DFT results

Task: estimate the PBEsol ΔSCF on HSE06 geometries result for a Hf atom (bonded to 5 O at 1.97 to 2.17 Å; 2.3 Å from the defect's centre; 1.2 Å into the monoclinic HfO2 from the interface) at an O vacancy (charge +2; 0.5 Å into the monoclinic HfO2 from the interface) in a stack of monoclinic HfO2(001) on amorphous SiO2 (remark: atoms' shifts narrowly missed their lab check; one small model of the interface; atoms move off their sites; the frozen core made Hf's shifts 21% too large in test molecules).
Answer: Hf 4f core-electron binding energy (CEBE) minus its mean inside the monoclinic HfO2 without the defect 1.18 eV, initial-state Hf 4f binding-energy shift with respect to the mean peak position inside the monoclinic HfO2 without the defect 1.06 eV and final-state component of the Hf 4f CLS vs. the mean line in the interior of pristine m-HfO2 0.12 eV

Task: estimate the PBEsol ΔSCF on r2SCAN geometries result for a complex of N on the O site and S on the O site in baddeleyite-type HfO2 (charge +1, on the O site with 3 Hf at 2.04 to 2.14 Å, atom: Hf with 5 O at 2.06 to 2.22 Å, 1 N at 2.22 Å and 1 S at 2.42 Å, 2.2 Å from the defect) (remark: such values missed their lab check, which had only other elements; the frozen core may make Hf's shifts 10 to 20% too large).
Answer: ΔE_B(Hf 4f) relative to the perfect crystal -0.15 eV

Task: estimate the PBEsol ΔSCF on r2SCAN geometries result for a Hf atom (bonded to 3 O at 1.92 to 2.04 Å and 1 N at 1.95 Å; bonded to the added N; 3.0 Å into the monoclinic HfO2(010) from the electrode's outer plane) at N on O's site (2.1 Å into the monoclinic HfO2(010) from the electrode's outer plane) in a stack of TiN(001)/m-HfO2(010)/TiN(001) stack (remark: atoms' shifts narrowly missed their lab check; one small model of the interface; the stack has a lower, rebuilt form; includes a wider rearrangement of the stack; atoms move off their sites; without the defect, a final state screened by an electron from the metal, up to 1 eV under the poorly screened one; a final state screened by an electron from the metal, up to 1 eV under the poorly screened one; the frozen core made Hf's shifts 21% too large in test molecules).
Answer: Hf 4f core-level shift relative to the same atom in the defect-free structure -0.37 eV, initial-state part of the defect-induced Hf 4f BE shift (same atom, with vs. without the defect) -0.46 eV and ΔE_B^final(Hf 4f), screening term only, vs. the same atom without the defect 0.09 eV

Task: estimate the HSE06 ΔSCF result for a Hf atom (bonded to 6 O at 1.98 to 2.22 Å; 2.3 Å from the defect's centre; 3.7 Å into the amorphous HfO2 from the interface) at an O vacancy (charge +2; 4.1 Å into the amorphous HfO2 from the interface) in a stack of amorphous HfO2 on amorphous Al2O3 (remark: atoms' shifts narrowly missed their lab check; one small model of the interface; the frozen core made Hf's shifts 21% too large in test molecules).
Answer: Hf 4f core-level shift relative to the same atom in the defect-free structure 0.60 eV